First-principles data

## Co2Ga2Ge (P-3m1), -1% biaxial strain in the (0001) plane
N12 results
calculated energy gap: 0.00 eV

## UPd4Al (F-43m)
GGA-PBEsol results
remark: doubtful: a missing or small moment may come from starting with too little spin, or none
DOS within ~0.2 eV of E_F: 2.642 states/eV per atom

## TiRuAl3 (No. 156)
SevenNet-l3i5 (machine-learned potential) results
G_VRH: 33.74 GPa
Young's modulus (Voigt–Reuss–Hill average): 92.93 GPa
elastic stiffness coefficient c11: 163.3 GPa
elastic stiffness coefficient c12: 109.5 GPa
elastic stiffness coefficient c13: 92.62 GPa
elastic stiffness coefficient c33: 223.2 GPa

## YScZnIn (P42/mmc)
GGA-PBEsol results
atomic volume: 22.0 Å^3/atom

## MgAgZn2Se4 (No. 42)
r²SCAN results
atomic volume: 24.4 Å^3/atom

## WCo2 (No. 12)
vdW-DF-C09 results
remark: doubtful: it includes the strain energy of another functional's geometry
formation energy from the elements: -0.02 eV/atom

## TiC (Cmmm)
DFT-LDA results
DOS within ~0.2 eV of E_F: 0.298 states/eV per atom
average Fermi velocity: 5.020 10⁵ m/s

## LaScO3 (No. 74)
GGA-PBEsol results
θ_D from elastic constants: 517.4 K

## AgCo2GaTe4 (No. 121)
SevenNet-0 (machine-learned potential) results
remark: not the ground state
lowest optical phonon frequency at Γ (imaginary shown as negative): 47.36 1/cm

## Re4Fe2PtPd3 (No. 99)
r²SCAN results
calculated energy gap: 0.00 eV

## Sc2MnGa (P4/mmm)
GGA-PBEsol results
total magnetic moment per atom: 0.28 μB per atom

## Ti2PSn (No. 194)
vdW-DF2 results
lowest optical phonon frequency at Γ (imaginary shown as negative): 68.14 1/cm

## MgHgMn2Te4 (R3m)
GGA-PBEsol results
remark: not the ground state
formation energy from the elements: -0.16 eV/atom

## LaOs2Hg2C (No. 123)
GGA-PBEsol results
formation energy from the elements: 0.12 eV/atom

## KGaS2 (No. 122)
r²SCAN results
atomic volume: 25.2 Å^3/atom

## Bi3S4 (No. 166), -0.8% biaxial strain in the (0001) plane
HISS results
calculated energy gap: 0.00 eV

## K2NiCl5 (No. 107), on the lattice of Rb2NiCl5
HSE results
calculated energy gap: 1.75 eV

## Mg3GaN3 (P63/mmc)
r²SCAN results
calculated energy gap: 0.57 eV

## CsK2TlCl4 (No. 10), +1.5% biaxial strain in the (010) plane, other dimensions held
DFT-LDA results
harmonic mean of the directional hole effective masses: 1.468 m0
E_strained − E_unstrained: 1.556 meV atom⁻¹
average in-plane normal stress (+ tensile, − compressive): 0.769 GPa

## PtAgRu6 (P4/mmm), on the lattice of PtAgCu6
DFT-LDA results
DOS within ~0.2 eV of E_F: 1.084 states/eV per atom

## MgZnCo4S8 (No. 216), -3% biaxial strain in the (111) plane, other dimensions held
WC results
calculated energy gap: 0.45 eV

## UAg2Si2 (P4/nmm)
r²SCAN results
formation energy from the elements: -0.05 eV/atom

## CdHg2Te3 (No. 164)
optB88-vdW results
remark: doubtful: it includes the strain energy of another functional's geometry
formation energy from the elements: -0.09 eV/atom

## Mg2Zn2STe3 (R3m)
GGA-PBEsol results
G_VRH: 16.03 GPa
Young's modulus (Voigt–Reuss–Hill average): 42.95 GPa
elastic stiffness coefficient c11: 66.33 GPa
elastic stiffness coefficient c12: 31.97 GPa
elastic stiffness coefficient c13: 30.05 GPa